Crystal & System & Method & Remark & Result \\
\hline
amorphous SiO2 with 4.1 OH per nm² & bis(acetylacetonato)dicarbonylruthenium adsorbed on a full inhibitor layer of bis(dimethylamino)dimethylsilane (bound by SiMe2(NMe2)2 + H* → SiC4H12N* + C2H7N; 2.1 per nm²), 1.45 nm² cell & transition-state theory on rev-vdW-DF2//r2SCAN+rVV10 & not checked against measurements; one patch of a glass that a learned potential made; the slab has a lower form; with estimated vibrations & Arrhenius activation energy of molecular desorption at 250 °C 0.63 eV; log10 of the first-order rate constant for molecular desorption in s⁻¹ at 150 °C 11.2; log10 of the first-order rate constant for molecular desorption in s⁻¹ at 250 °C 12.7 \\
β-Si3N4(0001) with 6.0 OH and 6.0 NH per nm² & methoxo(methyl)bis(methylcyclopentadienyl)hafnium adsorbed, 1.50 nm² cell & transition-state theory on rev-vdW-DF2//r2SCAN+rVV10 & not checked against measurements; the slab has a lower form & Arrhenius activation energy of molecular desorption at 250 °C 0.87 eV; log10 of the first-order rate constant for molecular desorption in s⁻¹ at 150 °C 9.3; log10 of the first-order rate constant for molecular desorption in s⁻¹ at 250 °C 11.3; log10 of the first-order rate constant for molecular desorption in s⁻¹ at 350 °C 12.6 \\